Calculated properties

r²SCAN+rVV10 gives the band of the rock of SiH3 bonded to Ge (2 modes per cell) at the reacting site after the step SiH4(g) → SiH3* + H* (at neighbouring atoms of two dimers in one row (bare Si and bare Ge)) on clean, 2×1-reconstructed (001) face of silicon (2.4 nm² surface cell) (remark: the product may have lower forms) a harmonic vibrational frequency (intensity-weighted average) of 509 cm-1 and a harmonic wavenumber with deuterium substituted for hydrogen of 380 cm-1.
ωB97M-V//PBE0-D3(BJ) gives the gas-phase reaction [AlH2Me]2 → 2 AlH2Me (remark: not checked against measurements) a 298 K dissociation enthalpy of 140.3 kJ/mol, a Δ_rG (298 K, 1 bar) of 93 kJ/mol, a Δ_rG (500 K, 1 bar) of 60 kJ/mol and a Δ_rG (700 K, 1 bar) of 29 kJ/mol.
B2GP-PLYP-D3(BJ)//ωB97X-D3(BJ) gives dissociative ionization of gas-phase BFI by electron impact to give BF⁺ + I + 2e⁻ (remark: not checked against measurements) a thermodynamic energy threshold E_thr at 0 K of 12.21 eV.
binary-encounter-Bethe (BEB) theory on Hartree-Fock orbitals with an ωB97M-V threshold gives gaseous CF3I (name: trifluoroiodomethane) (remark: not checked against measurements) a peak total electron-impact ionisation cross-section of 8.66 Å² and an electron energy at the peak of the ionisation cross section of 84 eV.
r²SCAN-D4/SMD//B3LYP-D4 gives the aqueous cleavage of the Si-O bond of Si(OSiH3)2(OH)-OSiH3 (a cluster model of SiO2) by HF with HCl (3 further explicit waters, etchant at 1 mol/L, its parts already together, associative path) (remark: this method missed its lab check; the change with temperature is unreliable) a common logarithm of the transition-state theory (TST) rate per bond per second with 1 molar pre-associated etchant at 80 °C of 2.1.
r²SCAN+rVV10 + harmonic transition-state theory on rescaled r²SCAN geometries and vibrations gives interstitial P (Pᵢ) diffusion in orthorhombic nickel monosilicide (NiSi) (#62) (P on the Ni site with that atom kicked out in the ground state, along the fastest diffusion direction, [010], at 1 bar P2, assuming a dilute solution and no compound formation) (remark: not checked against measurements; one saddle of the network is mostly a move of host atoms, with an assumed prefactor; reaching this path from the most stable site may cost more) a log₁₀ of the permeability Φ (atoms m⁻¹ s⁻¹) at 100 °C of -27.5, a log₁₀ of the permeability Φ (atoms m⁻¹ s⁻¹) at 400 °C of -7.7 and a log₁₀ of the permeability Φ (atoms m⁻¹ s⁻¹) at 800 °C of 1.7.
r²SCAN+rVV10 gives polar orthorhombic (Pca21) HfO2 with uncompensated vacancies on 3.12% of the O sites ((111) film at +2% biaxial strain, Hf32O62 cell) a Born effective charge Z* of Hf (average) of 5.13 e and a Born effective charge Z* of O (average) of -2.65 e.
harmonic transition-state theory on r²SCAN+rVV10//rev-vdW-DF2 gives the reaction IrO(EtCp)* → IrO* + (EtCp)* on Ir(111) (remark: the same calculation in rev-vdW-DF2 missed its lab check on barriers; a much lower path may exist; DFT didn't follow the whole path) a log10 of the forward rate constant in s⁻¹ at 200 °C of 1.5, a log10 of the forward rate constant in s⁻¹ at 300 °C of 3.4, a log10 of the forward rate constant in s⁻¹ at 400 °C of 4.7 and a log10 of the reverse rate constant in s⁻¹ at 300 °C, per site at unit coverages of -2.8.